We ran r2SCAN+rVV10 on K2TlUTe4 (P2/m) and found that its EFG V_zz (Tl) is 4.99 ×10²¹ V/m² and its η_Q(Tl) is 0.29.
We ran DFT (r2SCAN) on VIr2Te6 (C2/m) and found that its nearest-neighbour bond length d(Ir–Te) is 2.64 Å and its nearest-neighbour bond length d(V–Te) is 2.70 Å.